Li2AgF5 (space group C2/c) by r²SCAN+rVV10 => net magnetic moment μ 0.0 μB/atom
Y4Sn3 (space group #220) by GGA-PBE => net magnetic moment μ 0.0 μB/atom
CsTl2I5 (space group #146) by r²SCAN+rVV10 => net magnetic moment μ 0.0 μB/atom
NaNiPO4·3H2O (space group #143) by r²SCAN+U+rVV10 (remark: the magnetic order is undecided) => net magnetic moment μ 0.1 μB/atom
ScZrBi (space group I4/mmm) by r²SCAN => net magnetic moment μ 0.0 μB/atom
kesterite Cu2CdGeS4 by HSE => net magnetic moment μ 0.0 μB/atom
Cu3SbS4 (space group Pmn21) by HSEsol => net magnetic moment μ 0.0 μB/atom
LiFeO2 (space group #66) by r²SCAN => net magnetic moment μ 0.0 μB/atom
V2W3Si3C (space group #193) by GGA-PBE => net magnetic moment μ 0.0 μB/atom
K3Nb3O6(BO3)2 (space group #157) by r²SCAN => net magnetic moment μ 0.0 μB/atom
CsSrSb (space group #129) by r²SCAN+rVV10 => net magnetic moment μ 0.0 μB/atom
Rh4SbTe7 (space group #156) by optB86b-vdW => net magnetic moment μ 0.0 μB/atom
MnCO3 (space group #62) by r²SCAN+U => net magnetic moment μ 0.0 μB/atom
Bi2CoTcO6 (space group R3) by r²SCAN => net magnetic moment μ 0.0 μB/atom
ScVSi (space group #129) by r²SCAN => net magnetic moment μ 0.2 μB/atom
Ta2V3P (space group P63/mmc) by r²SCAN => net magnetic moment μ 0.0 μB/atom